Computed values

- HfSn2SSe5, atomically thin sheet: HSE06@PBE (remark: doubtful) IP 6.44 eV
- BeSiCSe, sheet: RPBE+D3+SOC (remark: doubtful) IP 4.94 eV
- ordered InSe0.5S0.5, atomically thin sheet, both in-plane lattice constants changed by +1.5%: PBE+D4 (remark: doubtful) IP 6.01 eV
- AgBiCl4, atomically thin sheet, in the unit cell of NaBiCl4: PBEsol IP 6.24 eV
- CdSb2SnS6, sheet: r²SCAN IP 5.79 eV
- ordered W0.5Mo0.5Se2, atomically thin sheet, both in-plane lattice constants changed by -2%: SCAN IP 5.33 eV
- ZrSnS4, atomically thin sheet, uniaxial strain ε_yy = +1.5%, y in-plane and ⊥ shortest lattice vector: PBEsol IP 6.49 eV
- MoS2, sheet, +1% biaxial strain in its plane: PBEsol IP 5.97 eV